Simulation summary

With BLYP, we obtain for the (0 0 1) face of Ru<sub>2</sub>Rh (C2/m, No. 12) (d<sub>slab</sub> = 18.4 Å) (remark: doubtful: it includes the strain energy of another functional's geometry) an E<sub>surf</sub> of 1.81 J m-2.
Calculations on the (0 1 0) face of ordered Hf<sub>0.5</sub>Ti<sub>0.5</sub>O<sub>2</sub> (P2<sub>1</sub>2<sub>1</sub>2, No. 18) (d<sub>slab</sub> = 7.6 Å) with TPSS (remark: doubtful: it includes the strain energy of another functional's geometry) yield an E<sub>surf</sub> of 1.35 J m-2.